Calculated properties

Within HSE06, Nb1 Sc2 Zn1(110) surface in P4/mmm (4.3 Å thick film) is found to have a calculated band gap of 0.00 eV.
Within optB88-vdW, A15 V₃Pd is found to have a calculated band gap of 0.00 eV. In the lab, it shows a band gap of 0 eV (A15, a metal, no gap).
Br2 Cl4 Cs2 Te1 in I4/mmm was studied in WC, where its calculated band gap equals 2.41 eV.
Al1 C2 Nb1 in R-3m was studied in HISS, where its calculated band gap equals 0.00 eV.
Within r2SCAN+rVV10, Ti2SiWC4 in Cm is found to have a calculated band gap of 0.00 eV.
Within LDA, Rb2SrZn2Se2S2 in Cm is found to have a calculated band gap of 1.60 eV.
Ba2 Cu1 Li1 P2(11-20) surface in P-6m2 (10.7 Å thick film) was studied in HISS, where its calculated band gap equals 1.49 eV.
Cu1 S2 Sr1 in Cmcm was studied in HSE06, where its calculated band gap equals 0.00 eV.
Mg1 O4 Ru1(001) surface in P2/c (7.6 Å thick film) was studied in r2SCAN, where its calculated band gap equals 0.00 eV.
Within TASK, B1 Fe2 Ni1 in Pnma is found to have a calculated band gap of 0.00 eV.
Ge2 Pd2 Pt1(010) surface in Cmc2₁ (20.4 Å thick film) was studied in HSE06, where its calculated band gap equals 0.00 eV.
The (0001) surface of TaSn2 in P6222 (12.3 Å film) was studied in LDA, where its calculated band gap equals 0.00 eV.